Computed values

## MoS2(0001) [P6_3/mmc] grown on LaCrO3(110) [Pnma]
r2SCAN+rVV10 with HSE06 band edges results
valence-band edge of MoS2 above that of LaCrO3: 0.392 eV
conduction-band edge of MoS2 above that of LaCrO3: -2.57 eV

## BN(0001) [P6_3/mmc] grown on AgAlS2(101) [I-42d]
r2SCAN+rVV10 with HSE06 band edges results
valence-band edge of BN above that of AgAlS2: -0.546 eV
conduction-band edge of BN above that of AgAlS2: 1.78 eV

## BaSe(100) [Fm-3m] grown on AlInN2(010) [Pmc2_1] [wurtzite (10-10)]
r2SCAN+rVV10 with HSE06 band edges results
valence-band edge of BaSe above that of AlInN2: 0.488 eV
conduction-band edge of BaSe above that of AlInN2: 0.641 eV

## ZnGeP2(110) [I-42d] grown on Si(110) [Fd-3m]
r2SCAN+rVV10 with HSE06 band edges results
valence-band edge of ZnGeP2 above that of Si: -0.256 eV
conduction-band edge of ZnGeP2 above that of Si: 0.495 eV

## Fm-3m CaF2(111) on I41/a CaMoO4(101), fit 2
r2SCAN+rVV10 with HSE06 band edges results
valence-band edge of CaF2 above that of CaMoO4: -2.23 eV
conduction-band edge of CaF2 above that of CaMoO4: 2.44 eV

## NaF(100) [Fm-3m] grown on Bi12GeO20(100) [I23]
r2SCAN+rVV10 with HSE06 band edges results
valence-band edge of NaF above that of Bi12GeO20: -2.41 eV
conduction-band edge of NaF above that of Bi12GeO20: 3.06 eV

## KF(100) [Fm-3m] grown on RbNdS2(0001) [R-3m], fit 2
r2SCAN+rVV10 with HSE06 band edges results
remark: 4f levels left out
valence-band edge of KF above that of RbNdS2: -4.63 eV
conduction-band edge of KF above that of RbNdS2: 0.690 eV

## CaZrO3(100) [Pnma] grown on CaTiO3(001) [Pnma]
r2SCAN+rVV10 with HSE06 band edges results
valence-band edge of CaZrO3 above that of CaTiO3: -0.171 eV
conduction-band edge of CaZrO3 above that of CaTiO3: 1.54 eV

## Fm-3m LiCl(100) on C2/c GdNbO4(110)
r2SCAN+rVV10 with HSE06 band edges results
remark: 4f levels left out
valence-band edge of LiCl above that of GdNbO4: 0.246 eV
conduction-band edge of LiCl above that of GdNbO4: 2.95 eV

## AlGaN2(010) [Pmc2_1] [wurtzite (10-10)] grown on YVO4(110) [I4_1/amd]
r2SCAN+rVV10 with HSE06 band edges results
valence-band edge of AlGaN2 above that of YVO4: 2.34 eV
conduction-band edge of AlGaN2 above that of YVO4: 2.27 eV

## NaF(100) [Fm-3m] grown on SrO(100) [Fm-3m]
r2SCAN+rVV10 with HSE06 band edges results
valence-band edge of NaF above that of SrO: -3.91 eV
conduction-band edge of NaF above that of SrO: 0.153 eV

## ZnTe(110) [F-43m] grown on AgGaS2(101) [I-42d]
r2SCAN+rVV10 with HSE06 band edges results
valence-band edge of ZnTe above that of AgGaS2: 0.636 eV
conduction-band edge of ZnTe above that of AgGaS2: 0.399 eV

## MgBr2(0001) [P-3m1] grown on CdTe(100) [F-43m], fit 2
r2SCAN+rVV10 with HSE06 band edges results
valence-band edge of MgBr2 above that of CdTe: -2.88 eV
conduction-band edge of MgBr2 above that of CdTe: 1.29 eV

## CdF2(111) [Fm-3m] grown on Y3TaO7(110) [C222_1]
r2SCAN+rVV10 with HSE06 band edges results
valence-band edge of CdF2 above that of Y3TaO7: -2.66 eV
conduction-band edge of CdF2 above that of Y3TaO7: -2.50 eV

## CaO(100) [Fm-3m] grown on BaSrTi2O6(110) [I4mm] [perovskite (100)]
r2SCAN+rVV10 with HSE06 band edges results
valence-band edge of CaO above that of BaSrTi2O6: -0.769 eV
conduction-band edge of CaO above that of BaSrTi2O6: 1.24 eV

## SrZn2As2(0001) [P-3m1] grown on Sb2Te2Se(0001) [R-3m]
r2SCAN+rVV10 with HSE06 band edges results
valence-band edge of SrZn2As2 above that of Sb2Te2Se: 0.538 eV
conduction-band edge of SrZn2As2 above that of Sb2Te2Se: 1.42 eV